{"formula": "Ni3GeSi2", "sg": "P21/m, #11", "case": "neutral Ge vacancy defect, 24-atom cell, μ_i = μ_i(pure element)", "xc": "HSE06", "remark": "doubtful: it includes the strain energy of another functional's geometry", "formation energy [eV]": 1.2}
{"formula": "Mn8Si", "sg": "I4/mmm, #139", "xc": "GGA-PBEsol", "volume [Å³/atom]": 10}
{"formula": "Mn4CoPd2Ni", "sg": "I4/mmm, #139", "xc": "GGA-PBEsol", "bulk modulus [GPa]": 170}
{"formula": "CaLa3Pt2", "sg": "Pmc21, #26", "xc": "r²SCAN", "volume [Å³/atom]": 29}